{"formula": "BaSrHfTiO6", "sg": "Pmmm", "case": "uniaxial strain ε = -3% along [001]", "xc": "PBE0+D3(BJ)", "calculated E_g^dir [eV]": 4.635}